Zr2InN, (11-20) film, about 10 Å thick (on the ordered crystal's own axes) | PBEsol | electron work function 3.40 eV
Pt<sub>4</sub>Rh<sub>4</sub>V(110) in I4/mmm, #139, 17.3 Å thick layer | PBEsol | electron work function 5.27 eV
Ni<sub>6</sub>Ir<sub>2</sub>Mn(001) in P-1, #2, 5.4 Å thick layer | r²SCAN (remark: not the ground state) | electron work function 4.36 eV
Cu<sub>3</sub>Ag<sub>5</sub>(100) in I4mm, #107, 9.9 Å thick layer | r2SCAN+SOC | electron work function 4.24 eV
IrTa<sub>3</sub>Zr<sub>2</sub>(10-10) in P6<sub>3</sub>/mmc, #194, 9.5 Å thick layer | r2SCAN+SOC | electron work function 3.90 eV
Ta2WSi2 in P4/mbm, (101) surface, 12.4 Å film | HSE06 | electron work function 4.05 eV
Al<sub>4</sub>Fe<sub>5</sub>W(101) in P4/mmm, #123, 11.3 Å thick layer | BEEF-vdW | electron work function 4.36 eV
YGaI in P-3m1, sheet, 1 layer | r2SCAN+D3(BJ) | electron work function 4.14 eV
AlZr<sub>2</sub>N(11-20) in R-3m, #166, 9.6 Å thick layer | LDA | electron work function 3.43 eV
Ge<sub>5</sub>Si<sub>3</sub>C<sub>2</sub>(100) in Imm2, #44, 7.2 Å thick layer | r²SCAN | electron work function 4.61 eV
Hf3RhPd2Al3, (10-10) film, about 12 Å thick (on the ordered crystal's own axes) | LDA | electron work function 4.21 eV
MoO<sub>2</sub> (molybdenum(IV) oxide), film, in (111) orientation,, ≈8 Å thick, O → Se substitution at the outermost O sites | PBEsol | electron work function 4.91 eV
Mo<sub>3</sub>V(110) in Fm-3m, #225, 4.4 Å thick layer | LDA | electron work function 5.03 eV
NiTiGe, film, in (110) orientation,, ≈8-Å-thick layer with the outermost Ge substituted by Sn, indices in the ordered crystal's lattice basis | optB86b-vdW | electron work function 4.70 eV
AlNi<sub>2</sub>Ta, film, in (110) orientation,, ≈13 Å thick, Ni → Pt substitution at the outermost Ni sites | r²SCAN | electron work function 4.56 eV
InAgPdRh(110) in F-43m, #216, 9.0 Å thick layer | PBEsol | electron work function 4.76 eV
HfCo6Zn5 in Cmmm, (010) surface, 12.2 Å film | PBEsol | electron work function 4.77 eV
Ba2Cu4Zn5 in C2/m, (100) surface, 5.1 Å film | rev-vdW-DF2 | electron work function 2.41 eV
InAgKCl<sub>6</sub>(100) in C2, #5, 10.4 Å thick layer | r²SCAN | electron work function 6.70 eV
VO<sub>2</sub> (vanadium(IV) oxide) in I4/m, #87, (110) slab, 14.1 Å thick layer | PBEsol | electron work function 5.52 eV [experiment: VO2 (P21/c): work function 4.81 eV]
Al<sub>5</sub>Co<sub>4</sub>Ru(101) in P4/mmm, #123, 11.2 Å thick layer | r2SCAN+rVV10 | electron work function 4.12 eV
MnTe<sub>2</sub> (manganese ditelluride) in P-3m1, #164, two-dimensional crystal, layer count 1 | rVV10 | electron work function 4.72 eV
Al<sub>7</sub>Ag<sub>3</sub>, film, in (110) orientation,, around 12 Å thick, {551} surface in the parent cubic setting | TM | electron work function 4.10 eV
Ta3Mo in I4/mmm, (100) surface, 6.9 Å film | LDA | electron work function 4.61 eV
MnScGe(001) in I4/mmm, #139, 6.7 Å thick layer | mBEEF | electron work function 3.26 eV
IrRu<sub>5</sub>(10-10) in P-62m, #189, 4.0 Å thick layer | SCAN+rVV10 | electron work function 4.48 eV
CoTa(10-10) in P6<sub>3</sub>/mmc, #194, 4.3 Å thick layer | PBEsol+SOC | electron work function 4.42 eV
CoCaSi(100) in P4/nmm, #129, 17.4 Å thick layer | HSE06 | electron work function 3.46 eV
Al<sub>3</sub>RuTi<sub>2</sub>(10-10) in P6<sub>3</sub>/mmc, #194, 13.2 Å thick layer | HISS+SOC | electron work function 3.79 eV
Pd<sub>2</sub>Te<sub>2</sub>SeS, Br incorporated on the Se sublattice (Br<sub>Se</sub>) in a sheet, 1 in every 4 substituted | r2SCAN+D3(BJ) (remark: doubtful) | electron work function 6.13 eV
NbRuRhAl, (110) film, about 8 Å thick, with Ga for the outermost Al | LDA | electron work function 4.62 eV
InNiLa(10-10) in P-62m, #189, 19.2 Å thick layer | r²SCAN | electron work function 2.74 eV